Compound	Symmetry	Method	Result	experimental value
MgGe$_{2}$	R$\bar{3}$m, #166	r²SCAN	unscreened plasma energy of free electrons 4.37 eV; least unscreened plasma energy over polarisations 3.74 eV; lowest plasmon 15.74 eV; interband onset 0.41 eV; sunlight absorbed by an opaque piece 53 %; daylight through a 10 nm film 23 %	-
Gd$_{5}$Si$_{4}$	Pnma, #62	r²SCAN	unscreened plasma energy of free electrons 1.37 eV; least unscreened plasma energy over polarisations 1.10 eV; lowest plasmon 14.32 eV; sunlight absorbed by an opaque piece 55 %; daylight through a 10 nm film 27 %; width of hyperbolic range 0.00 eV	-
Cu$_{8}$NiCa$_{3}$	R$\bar{3}$m, #166	r²SCAN	unscreened plasma energy of free electrons 4.79 eV; least unscreened plasma energy over polarisations 4.40 eV; lowest plasmon 8.38 eV; plasmonic quality −ε1/ε2 at 633 nm 0.82; sunlight absorbed by an opaque piece 30 %; daylight through a 10 nm film 37 %	-
potassium graphite (KC$_{8}$)	-	r²SCAN	unscreened plasma energy of free electrons 4.17 eV; least unscreened plasma energy over polarisations 0.95 eV; lowest plasmon 2.48 eV; width of clear window above plasmon 0.77 eV; plasmonic quality −ε1/ε2 at 633 nm 3.4; sunlight absorbed by an opaque piece 48 %	plasma energy 5.8 eV (unscreened, graphite intercalation compound, EELS)
B1 ZrC	-	r²SCAN	unscreened plasma energy of free electrons 3.25 eV; lowest plasmon 15.93 eV; sunlight absorbed by an opaque piece 52 %; daylight through a 10 nm film 32 %; mean interband ε2 from 800 to 2500 nm 25	-
GaRhY$_{2}$	P2$_{1}$/m, #11	r²SCAN	unscreened plasma energy of free electrons 3.29 eV; least unscreened plasma energy over polarisations 2.61 eV; lowest plasmon 13.32 eV; plasmonic quality −ε1/ε2 at 633 nm 0.29; sunlight absorbed by an opaque piece 41 %; daylight through a 10 nm film 32 %	-
PtIrMoNb	Pmmm, #47	r²SCAN	unscreened plasma energy of free electrons 6.47 eV; lowest plasmon 13.38 eV; sunlight absorbed by an opaque piece 37 %; daylight through a 10 nm film 12 %; width of hyperbolic range 0.00 eV; mean interband ε2 from 800 to 2500 nm 31	-
ScRuRhAl	Pmmm	r²SCAN	unscreened plasma energy of free electrons 5.39 eV; least unscreened plasma energy over polarisations 5.19 eV; lowest plasmon 16.74 eV; sunlight absorbed by an opaque piece 47 %; daylight through a 10 nm film 29 %; width of hyperbolic range 0.00 eV	-
InZr$_{2}$Sc	P4/mmm, #123	r²SCAN	unscreened plasma energy of free electrons 2.92 eV; least unscreened plasma energy over polarisations 2.71 eV; lowest plasmon 14.80 eV; plasmonic quality −ε1/ε2 at 633 nm 0.49; sunlight absorbed by an opaque piece 39 %; daylight through a 10 nm film 28 %	-
InAg$_{8}$Cu$_{2}$	C2/m, #12	r²SCAN	unscreened plasma energy of free electrons 7.76 eV; least unscreened plasma energy over polarisations 7.51 eV; plasmonic quality −ε1/ε2 at 633 nm 6.0; sunlight absorbed by an opaque piece 14 %; daylight through a 10 nm film 54 %; width of hyperbolic range 0.00 eV	-
SnGa$_{3}$Ca$_{2}$	Cm, #8	r²SCAN	unscreened plasma energy of free electrons 3.66 eV; least unscreened plasma energy over polarisations 3.14 eV; lowest plasmon 13.05 eV; sunlight absorbed by an opaque piece 41 %; daylight through a 10 nm film 17 %; width of hyperbolic range 0.00 eV	-
Bi$_{4}$InPd$_{15}$	P4/mmm, #123	r²SCAN	unscreened plasma energy of free electrons 3.21 eV; least unscreened plasma energy over polarisations 2.47 eV; plasmonic quality −ε1/ε2 at 633 nm 0.25; sunlight absorbed by an opaque piece 37 %; daylight through a 10 nm film 15 %; width of hyperbolic range 0.00 eV	-